{"compound": "GeFBr", "space_group": "C2/m", "method": "TASK", "hole conductivity effective mass (directional harmonic mean) [m_e]": 0.990}
{"compound": "Mn2RuC6As6", "space_group": "P-31m", "method": "WC", "remark": "not the ground state", "hole conductivity effective mass (directional harmonic mean) [m_e]": 1.297, "highest spin moment of any atom [μ_B]": 3.937}
{"compound": "C2H6S2", "space_group": "P212121", "method": "r²SCAN+D3(BJ)", "hole conductivity effective mass (directional harmonic mean) [m_e]": 3.635}
{"compound": "C14H8Se2", "space_group": "P21/c", "system": "(100) biaxial strain, ε∥ = +2%, ε⊥ = 0", "method": "TASK", "remark": "doubtful", "hole conductivity effective mass (directional harmonic mean) [m_e]": 3.270}
{"compound": "CH6BF4N3", "space_group": "R3m", "system": "at 6 GPa", "method": "PBEsol+D3(BJ)", "hole conductivity effective mass (directional harmonic mean) [m_e]": 2.594}
{"compound": "ZrTi2SeS5", "space_group": "Cm", "method": "OFR2", "hole conductivity effective mass (directional harmonic mean) [m_e]": 0.273}
{"compound": "ZnPbSe2", "space_group": "Pmc21", "method": "DFT-PBEsol", "hole conductivity effective mass (directional harmonic mean) [m_e]": 0.519, "median photon energy of the optical transitions [eV]": 3.968}
{"compound": "Sr2Lu2O5", "space_group": "P4/mmm", "method": "v2-sregTM", "remark": "doubtful", "hole conductivity effective mass (directional harmonic mean) [m_e]": 1.619}
{"compound": "ZnCuAgSiS4", "space_group": "I-4", "method": "DFT-PBEsol", "hole conductivity effective mass (directional harmonic mean) [m_e]": 0.461}
{"compound": "triple perovskite barium nickel niobate", "system": "[11-20] axis strained uniaxially by -1.5%", "method": "DFT-PBEsol", "remark": "doubtful", "hole conductivity effective mass (directional harmonic mean) [m_e]": 3.173}
{"compound": "C2H8N6NiS2", "space_group": "P21/c", "system": "4 GPa", "method": "r²SCAN+rVV10", "remark": "doubtful", "hole conductivity effective mass (directional harmonic mean) [m_e]": 3.991}
{"compound": "CB4Cl6O", "space_group": "R3m", "system": "+1.5% shear deformation between [11-20] and [0001]", "method": "DFT (LDA)", "remark": "doubtful: the result may have an error that comes from the set-up or the analysis", "hole conductivity effective mass (directional harmonic mean) [m_e]": 4.626}
{"compound": "C5H5ClIN", "space_group": "P21/m", "system": "-2.25% uniaxial strain along [001]", "method": "r²SCAN+D3(BJ)", "hole conductivity effective mass (directional harmonic mean) [m_e]": 3.373}
{"compound": "CrSiO3", "space_group": "Pmma", "system": "same cell size and shape as ZnSiO3", "method": "rev-vdW-DF2", "remark": "doubtful", "hole conductivity effective mass (directional harmonic mean) [m_e]": 2.338}
{"compound": "BeMnTe2", "space_group": "I-42d", "method": "DFT-r2SCAN", "remark": "not the ground state", "hole conductivity effective mass (directional harmonic mean) [m_e]": 0.307, "highest spin moment of any atom [μ_B]": 4.416}
{"compound": "C5H8Se3", "space_group": "C2/c", "system": "same cell size and shape as C5H8Te3", "method": "rVV10", "remark": "doubtful", "hole conductivity effective mass (directional harmonic mean) [m_e]": 2.428}
{"compound": "SrLi2Se2", "space_group": "P-3m1", "method": "TASK", "hole conductivity effective mass (directional harmonic mean) [m_e]": 0.653}
{"compound": "AgKH3", "space_group": "I4/mmm", "method": "DFT (LDA)", "remark": "doubtful: the gap is so narrow that the bands may be inverted", "hole conductivity effective mass (directional harmonic mean) [m_e]": 0.174}
{"compound": "hexagonal diamond silicon", "space_group": "P63/mmc", "method": "mBJ", "hole conductivity effective mass (directional harmonic mean) [m_e]": 0.306, "measured": "Si (Fd-3m): hole mass = 0.56 m_e (averaged value)"}
{"compound": "GeSi4C4Sn", "space_group": "I-4", "method": "r²SCAN+D3(BJ)", "remark": "doubtful", "hole conductivity effective mass (directional harmonic mean) [m_e]": 0.710}
{"compound": "K2MnGeF6", "space_group": "R-3", "method": "DFT-r2SCAN", "hole conductivity effective mass (directional harmonic mean) [m_e]": 0.801, "highest spin moment of any atom [μ_B]": 4.583}
{"compound": "Kr", "space_group": "P63/mmc", "method": "DFT (LDA)", "hole conductivity effective mass (directional harmonic mean) [m_e]": 1.478}
{"compound": "BiRhTe", "space_group": "P213", "system": "3 GPa", "method": "TASK", "remark": "doubtful: the gap is so narrow that the bands may be inverted", "hole conductivity effective mass (directional harmonic mean) [m_e]": 0.234}
{"compound": "Zr4N4AtI3", "space_group": "P-1", "method": "rev-vdW-DF2", "hole conductivity effective mass (directional harmonic mean) [m_e]": 0.371, "energy per atom referenced to the Fmm2 atomic arrangement [meV per atom]": 0.107}